Calculated properties

compound  symmetry  system  functional  result
alpha-PbO2-type MnF2  -  transition: Néel  r2SCAN+U fit to orders, mean field  mean-field Néel temperature by the fit to orders 75 K
CsSb2F11  #14  -  r2SCAN+rVV10  formation energy -2.68 eV/atom
K2SnS3  Pnma  -  DFT-r2SCAN  calculated least direct gap 1.17 eV
LaCo4Mn3O12  #204  -  DFT-PBE  formation energy -1.54 eV/atom